Simulation summary

According to GGA-PBEsol, orthorhombic InAlPSb [P2221, #17] (constrained to the InAlAsSb lattice) (remark: without LO-TO splitting) has a highest phonon wavenumber at q = 0 (without LO–TO splitting) of 341 cm-1.

According to r²SCAN, cubic ZnCd3Se4 [P-43m, #215] has a ZnSe–CdSe mixing energy (F-43m endmembers as reference) of 9.519 meV per atom.